Simulation summary

Calculations on the (110) surface plane of Sr₃Al₂Ge₄ [C2/m] (7.9 Å thin film) with r2SCAN yield a mean distance to the nearest neighbour of 2.725 Å, a distance between the film's outermost nuclei of 7.007 Å and a shortest distance between two atoms of 2.473 Å. With MACE-MPA-0+D3(BJ) (machine-learned potential), we obtain for the (001) surface of AlNbO4 [P2/c] (7.3 Å film) a surface energy of 1.49 J/m². With HSE06, we obtain for Zr-site Hf in double perovskite MgLa₂ZrO₆ (1 in every 4 substituted) (remark: doubtful: it includes the strain energy of another functional's geometry) a substitution energy of -0.45 eV. With PBEsol, we obtain for Ag2HgSiOTe3 [Cm] an energy of formation of -0.31 eV per atom. Calculations on TiHfZr₇ [P6̄m2] with r2SCAN+rVV10 yield an energy of formation of 0.00 eV per atom. With PBEsol, we obtain for Sn-site As in Ti₅Sn₃ [P6₃/mcm] (1 in every 12 substituted) a density of states within about 0.4 eV of the Fermi level of 0.899 states/eV per atom. Calculations on InGaBi₂ [C2/m] with HSE12s yield a density of states within about 0.2 eV of the Fermi level of 0.387 states/eV per atom. With MACE-MPA-0 (machine-learned potential), we obtain for a neutral Al-site vacancy (8-fold site) in Ti₂CoCuAl₄ [R3̄m] (32-atom supercell, referenced to the pure elements) a defect formation energy of -1.06 eV. With HSE12s, we obtain for the (001) surface plane of scheelite HoVO₄ (11.1 Å thin film) a largest spin moment on one atom of 3.953 μB. Calculations on a neutral Ag vacancy in La2AgAl7 [P4mm] (40-atom cell) with SCAN+rVV10 yield a density of states within about 0.4 eV of the Fermi level of 0.339 states/eV per atom. With r2SCAN, we obtain for Ti-site Sc (site 2 of 2) in Zr₂Ti₃C₅ [Immm] (1 in every 15 substituted) a density of states within about 0.4 eV of the Fermi level of 0.152 states/eV per atom. Calculations on Au-site Hf in TiAu₄ [I4/m] (6.25% Hf doping) with r2SCAN yield a density of states within about 0.4 eV of the Fermi level of 0.662 states/eV per atom.